crystal, symmetry, case, functional, result
Mo4S5Se3, P3m1, "Ta_Mo (site 3 of 4), 1 in 12", PBE+D3(BJ), unit cell dimension a 3.211 Å; lattice parameter c 24.42 Å; mean dopant-site bond length (CN = 6) 2.442 Å; change in average atomic volume 0.189 %
NbHf3O8, C222, -, GGA-PBEsol, unit cell dimension a 5.628 Å; lattice parameter b 10.29 Å; lattice parameter c 5.622 Å; crystal density 7.717 g/cm³; mean nearest-neighbour distance 2.037 Å; mean separation ⟨d⟩ between hafnium and its 6 closest neighbors 2.071 Å
SnGe4SeTe4, Cm, -, GGA-PBEsol, unit cell dimension a 7.218 Å; lattice parameter b 4.165 Å; lattice parameter c 17.50 Å
Hf4Nb2CN5, P3m1, "Sn_Nb (next to 3 C and 3 N), 25% Sn", GGA-PBEsol, unit cell dimension a 3.189 Å; lattice parameter c 16.10 Å; mean dopant-site bond length (CN = 6) 2.774 Å; change in average atomic volume 5.215 %
ZrGe3Si2N8, Imm2, "Sn_Ge (6-fold site), 1 in 6", GGA-PBE, unit cell dimension a 5.878 Å; lattice parameter b 5.996 Å; lattice parameter c 8.384 Å; mean dopant-site bond length (CN = 6) 2.142 Å; change in average atomic volume 2.609 %
Mg6CdZnSe8, Cmmm, -, LDA, unit cell dimension a 7.645 Å; lattice parameter b 21.66 Å; lattice parameter c 3.812 Å
PdNiSi2, Pmc21, "Li substituting for Pd, 12.5% Li", GGA-PBEsol, unit cell dimension a 3.267 Å; lattice parameter b 5.925 Å; lattice parameter c 5.418 Å; mean dopant-site bond length (CN = 10) 2.599 Å; change in average atomic volume -0.473 %
GeBi2Te4, R3m, "Sb_Bi (site 2 of 2), 1 in 8", rev-vdW-DF2, unit cell dimension a 4.344 Å; lattice parameter c 41.61 Å; mean dopant-site bond length (CN = 6) 3.113 Å; change in average atomic volume -0.519 %